Calculated properties

We ran r2SCAN+rVV10 on BiGaGe2 in I-42d and found that its wavelength (dip in reflectance) is 560 nm and its reflectance (dip in reflectance) is 41 %. We ran r²SCAN on La2MgIr3P4 in P-4m2 and found that its wavelength (dip in reflectance) is 480 nm and its reflectance (dip in reflectance) is 35 %.